DFT results

When Rb2Hg3S4 (Ibam) is calculated with r²SCAN+rVV10, the calculated electronic band gap is 2.10 eV.

We ran HSE on a chemically disordered alloy of GdxY1−xVO4 (x = 0.5) (I41/amd) and found that its calculated electronic band gap is 4.51 eV.

When a chemically disordered alloy of Ni(TaxSb1−x)2O6 (x = 0.25) (P42/mnm) is calculated with HSE, the calculated electronic band gap is 3.60 eV.

We ran HSE on a chemically disordered alloy of AgxCu1−xInSe2 (x = 0.125) (I-42d) and found that its calculated electronic band gap is 0.79 eV.